A15 Nb3In / DFT-r2SCAN / density of electronic states g(E) within roughly 0.4 eV on either side of the Fermi level: 1.265 states/eV per atom
Ag5HgSn2 [Pm, no. 6], Cd_Sn (site 1 of 2), 1 of 8 replaced / DFT-r2SCAN / density of electronic states g(E) within roughly 0.4 eV on either side of the Fermi level: 0.243 states/eV per atom
NbSiC2 [P3m1, no. 156], Ga_Si (site 2 of 2), 12.5% Ga doping / AM05 / density of electronic states g(E) within roughly 0.4 eV on either side of the Fermi level: 0.232 states/eV per atom
ordered Ta0.5Nb0.5Al3 [Cmmm, no. 65], V_Al⁰ (site 1 of 3), 32 atoms/cell / DFT-PBEsol / density of electronic states g(E) within roughly 0.4 eV on either side of the Fermi level: 0.298 states/eV per atom
HfZrN2 [R-3m] / r2SCAN+rVV10 / density of electronic states g(E) within roughly 0.4 eV on either side of the Fermi level: 0.306 states/eV per atom
Sn4S3Se4Te [P3m1], As substituting for S (site 2 of 3), 16.7% As / rev-vdW-DF2 (remark: doubtful: this method may have relaxed the cell to another structure than the given one) / density of electronic states g(E) within roughly 0.4 eV on either side of the Fermi level: 0.277 states/eV per atom
TaMoSSe3 [P3m1, no. 156] / DFT-PBEsol / density of electronic states g(E) within roughly 0.4 eV on either side of the Fermi level: 0.358 states/eV per atom
GaFe3O6 [R3] / DFT-PBEsol / density of electronic states g(E) within roughly 0.4 eV on either side of the Fermi level: 0.653 states/eV per atom / spin polarization near the Fermi level: -60.84 % / largest single-site spin moment (m_max): 3.751 μB / excess enthalpy over a mechanical mixture of R-3c Fe2O3 and R-3c Ga2O3: 79.28 meV per atom
InAlPSb [R3m, no. 160], Al_In⁰, 28 atoms/cell / DFT-PBE / density of electronic states g(E) within roughly 0.4 eV on either side of the Fermi level: 0.079 states/eV per atom
HfTi4S3Se7 [P3m1, no. 156] / DFT-PBE / density of electronic states g(E) within roughly 0.4 eV on either side of the Fermi level: 0.258 states/eV per atom
ScTaRu2Si2 [Pmn2_1, no. 31], Ru_Ta⁰, 24 atoms/cell / DFT-PBE / density of electronic states g(E) within roughly 0.4 eV on either side of the Fermi level: 0.566 states/eV per atom
SnC [P3m1, no. 156] / DFT-PBE / density of electronic states g(E) within roughly 0.4 eV on either side of the Fermi level: 0.108 states/eV per atom
A15 Zr3Sn [Pm-3n], Ge substituting for Sn, 25% Ge / vdW-DF-cx / density of electronic states g(E) within roughly 0.4 eV on either side of the Fermi level: 1.213 states/eV per atom
Ta4WTiC6 [C2/m, no. 12] / DFT-PBE / density of electronic states g(E) within roughly 0.4 eV on either side of the Fermi level: 0.336 states/eV per atom
ThGa2 [P6/mmm] / DFT-PBEsol (remark: doubtful) / density of electronic states g(E) within roughly 0.4 eV on either side of the Fermi level: 0.304 states/eV per atom
NbSi2 [P3_212, no. 153], V_Nb⁰, 27 atoms/cell / DFT-PBEsol (remark: doubtful: the average over energy may be far from the value at the Fermi level itself, and can even change the other way) / density of electronic states g(E) within roughly 0.4 eV on either side of the Fermi level: 0.333 states/eV per atom